First-principles data

LaMn3Ti4O12 (Im-3, cubic); r²SCAN+U; DOS at EF: 0.14 per eV per atom